DFT results

Calculations on CH₃CHOH on (CH₃)₃CN-precovered Mo(110) (2.9 (CH₃)₃CN/nm²) (A = 1.75 nm²) with rev-vdW-DF2 (remark: this method missed its lab check on clean surfaces; the clean surface's cell may differ in width) yield an adsorption energy penalty vs. the clean surface (positive = weaker binding) of 0.37 eV. Calculations on Ni(dmap)2 adsorbed on Ni/Si-terminated NiSi(111) precovered with 1.3 dmap per nm² (1.54 nm² cell, dmap: 1-dimethylamino-2-propoxide) with RPBE//rev-vdW-DF2 (remark: the same calculation in rev-vdW-DF2 missed its lab check on clean surfaces; an adsorbed state may be short-lived) yield an adsorption energy penalty vs. the clean surface (positive = weaker binding) of 0.56 eV. With optB88-vdW//rev-vdW-DF2, we obtain for Al(CH3)2 adsorbed on Al-terminated θ-CuAl2(001) precovered with 1.1 iPr-amd per nm² (1.83 nm² cell, iPr-amd: N,N'-diisopropylacetamidinate) (remark: the same calculation in rev-vdW-DF2 missed its lab check on clean surfaces; the clean surface's cell may differ in width) an adsorption energy penalty vs. the clean surface (positive = weaker binding) of -0.07 eV. Calculations on SiH2Cl2 adsorbed on Si-terminated IrSi(011) (axes b < a < c) precovered with 8.9 Cl per nm² (1.57 nm² cell) with rev-vdW-DF2 (remark: this method missed its lab check on clean surfaces; an adsorbed state may be short-lived) yield an adsorption energy penalty vs. the clean surface (positive = weaker binding) of 0.12 eV. Calculations on the CH₃CH₂OH adsorbate on the Rh(111) slab with a pre-existing adlayer of 1.9 Cp rings/nm² (A = 1.57 nm²) with optB88-vdW//rev-vdW-DF2 (remark: the same calculation in rev-vdW-DF2 missed its lab check on clean surfaces; the clean surface's cell may differ in width; it binds differently on the clean surface) yield an adsorption energy penalty vs. the clean surface (positive = weaker binding) of 0.10 eV. Calculations on Al(CH3)3 adsorbed on Al-terminated RuAl(100) precovered with 1.9 chd per nm² (1.61 nm² cell, chd: 1,3-cyclohexadiene) with r²SCAN+rVV10//rev-vdW-DF2 (remark: the same calculation in rev-vdW-DF2 missed its lab check on clean surfaces; the clean surface's cell may differ in width) yield an adsorption energy penalty vs. the clean surface (positive = weaker binding) of -0.07 eV. With rev-vdW-DF2, we obtain for AlH(CH₃) adsorbed on the Al/Ni-terminated (110) surface of NiAl precovered with 1.2 iPr-dad per nm² (1.64 nm² cell, iPr-dad: 1,4-diisopropyl-1,4-diazabutadiene) (remark: this method missed its lab check on clean surfaces; the clean surface's cell may differ in width) an adsorption energy penalty vs. the clean surface (positive = weaker binding) of 0.03 eV. With RPBE//rev-vdW-DF2, we obtain for Al(CH₃)₃ on Al/Ir-terminated IrAl(110) with 7.8 preadsorbed CH₃ per nm² (A = 1.02 nm²) (remark: the same calculation in rev-vdW-DF2 missed its lab check on clean surfaces; an adsorbed state may be short-lived; a bond is so stretched that an adsorbate may be little more than its pieces; it binds differently on the clean surface) an adsorption energy penalty vs. the clean surface (positive = weaker binding) of 0.96 eV. With optB88-vdW//rev-vdW-DF2, we obtain for SiH₂Cl₂* on acac-precovered Si-terminated CoSi₂(111) (3.4 acac per nm²) (1.49 nm² cell, acac: acetylacetonate) (remark: the same calculation in rev-vdW-DF2 missed its lab check on clean surfaces; the surface itself rearranges; the layer rearranges into a lower form than its reference; an adsorbed state may be short-lived; the layer has a lower arrangement that the search missed; the clean surface's cell may differ in width) an adsorption energy penalty vs. the clean surface (positive = weaker binding) of 0.09 eV. Calculations on SiH₃Cl adsorbed on Ru/Si-terminated CsCl-type RuSi(110) precovered with 13.4 O per nm² (A = 0.97 nm²) with r²SCAN+rVV10//rev-vdW-DF2 (remark: the same calculation in rev-vdW-DF2 missed its lab check on clean surfaces; the surface itself rearranges; the layer rearranges into a lower form than its reference; it may split as it lands; an adsorbed state may be short-lived; the layer has a lower arrangement that the search missed; may include a further rebuilding of the surface; it binds differently on the clean surface) yield an adsorption energy penalty vs. the clean surface (positive = weaker binding) of 1.52 eV. With RPBE//rev-vdW-DF2, we obtain for HI on Si-terminated tetragonal MoSi₂(112) with 6.5 preadsorbed I atoms per nm² (A = 1.24 nm²) (remark: the same calculation in rev-vdW-DF2 missed its lab check on clean surfaces; the surface itself rearranges; an adsorbed state may be short-lived; the layer has a lower arrangement that the search missed) an adsorption energy penalty vs. the clean surface (positive = weaker binding) of 0.01 eV. With RPBE//rev-vdW-DF2, we obtain for chd adsorbed on Ru(0001) precovered with 1.9 (MeCp) per nm² (1.59 nm² cell, chd: 1,3-cyclohexadiene) (remark: the same calculation in rev-vdW-DF2 missed its lab check on clean surfaces; the clean surface's cell may differ in width) an adsorption energy penalty vs. the clean surface (positive = weaker binding) of 0.68 eV. With RPBE//rev-vdW-DF2, we obtain for adsorbed Si₃H₈ on the silicon-terminated (110) surface of Mo₃Si already bearing 3.7 PF₃ per square nanometer (A = 1.35 nm²) (remark: the same calculation in rev-vdW-DF2 missed its lab check on clean surfaces; the layer rearranges into a higher form than its reference, and a lower one may exist; it may split as it lands) an adsorption energy penalty vs. the clean surface (positive = weaker binding) of 1.50 eV. With r²SCAN+rVV10//rev-vdW-DF2, we obtain for SiH₂I₂ on Co/Si-terminated CoSi(100) with 8.5 preadsorbed Cl atoms/nm² (A = 1.17 nm²) (remark: the same calculation in rev-vdW-DF2 missed its lab check on clean surfaces; the surface itself rearranges; it may split as it lands; an adsorbate has partly split; an adsorbed state may be short-lived; the slab's lower magnetic state isn't used; it binds differently on the clean surface) an adsorption energy penalty vs. the clean surface (positive = weaker binding) of 2.31 eV. With RPBE//rev-vdW-DF2, we obtain for Ir(hfac)(CO)2 adsorbed on Ir(211) precovered with 2.2 B per nm² (1.82 nm² cell, hfac: hexafluoroacetylacetonate) (remark: the same calculation in rev-vdW-DF2 missed its lab check on clean surfaces; an adsorbed state may be short-lived; it binds differently on the clean surface) an adsorption energy penalty vs. the clean surface (positive = weaker binding) of 0.02 eV. With rev-vdW-DF2, we obtain for a SiH₂I₂ adsorbate on Si-terminated NbSi₂(101̄2) bearing 9.1 Cl atoms nm⁻² (A = 1.53 nm²) (remark: this method missed its lab check on clean surfaces; the surface itself rearranges; the layer rearranges into a lower form than its reference; it may split as it lands; an adsorbate has partly split; an adsorbed state may be short-lived; the layer has a lower arrangement that the search missed; the search may have missed a lower arrangement of the layer; may include a further rebuilding of the surface; it binds differently on the clean surface) an adsorption energy penalty vs. the clean surface (positive = weaker binding) of 1.19 eV.